Simulation summary

- As3GaP2Sb4 [I-4m2]: DFT-LDA electronic density of states near the Fermi level (within about 0.2 eV) 0.338 states/eV per atom
- hafnium gallium carbide (Hf2GaC) [P63/mmc]: HSE electronic density of states near the Fermi level (within about 0.2 eV) 0.217 states/eV per atom
- Ni-Cu-Sn compound NiCu2Sn4 [C2/m]: HSE electronic density of states near the Fermi level (within about 0.2 eV) 0.268 states/eV per atom
- Ru5Ge [P2/m]: HSE electronic density of states near the Fermi level (within about 0.2 eV) 0.725 states/eV per atom
- Zr-Pd-Al compound Zr2PdAl2 [P4/mbm]: HSE electronic density of states near the Fermi level (within about 0.2 eV) 0.271 states/eV per atom
- HfTaSi [P4/nmm]: SOGGA electronic density of states near the Fermi level (within about 0.2 eV) 0.407 states/eV per atom
- Al2As3In2N [Amm2]: DFT-LDA electronic density of states near the Fermi level (within about 0.2 eV) 0.137 states/eV per atom
- FeSi-type AlPd, [110], [001] shear strain component = +2.25%: r²SCAN electronic density of states near the Fermi level (within about 0.2 eV) 0.254 states/eV per atom, elastic strain energy 1.625 meV per atom, tangential stress 1.621 GPa
- yttrium aluminum germanide (YAlGe) [P-62m]: DFT-LDA electronic density of states near the Fermi level (within about 0.2 eV) 0.365 states/eV per atom
- CSi7 [P-4m2], at 10 GPa: r²SCAN electronic density of states near the Fermi level (within about 0.2 eV) 0.038 states/eV per atom
- W-Ru compound W3Ru [Immm]: HSE electronic density of states near the Fermi level (within about 0.2 eV) 0.585 states/eV per atom, mean Fermi velocity ⟨vF⟩ 5.542 10⁵ m/s
- hafnium antimonide (Hf3Sb) [Pm-3m]: BEEF-vdW electronic density of states near the Fermi level (within about 0.2 eV) 1.076 states/eV per atom, mean Fermi velocity ⟨vF⟩ 3.273 10⁵ m/s, free-carrier plasma energy averaged over all directions 4.347 eV, (ρλ)_avg over directions 10.82 10⁻¹⁶ Ω m²
- niobium hafnium carbide (Nb2HfC3) [Immm]: HSE electronic density of states near the Fermi level (within about 0.2 eV) 0.250 states/eV per atom
- Hf-Zr compound HfZr2 [P6/mmm]: rev-vdW-DF2 electronic density of states near the Fermi level (within about 0.2 eV) 0.777 states/eV per atom, mean Fermi velocity ⟨vF⟩ 3.772 10⁵ m/s
- In-Cu-Bi compound InCu2Bi [Pmmn]: WC electronic density of states near the Fermi level (within about 0.2 eV) 0.373 states/eV per atom
- Zr-Zn-Sn compound ZrZnSn2 [P4/mmm], at 1.5 GPa: MS2 electronic density of states near the Fermi level (within about 0.2 eV) 0.528 states/eV per atom, mean Fermi velocity ⟨vF⟩ 6.824 10⁵ m/s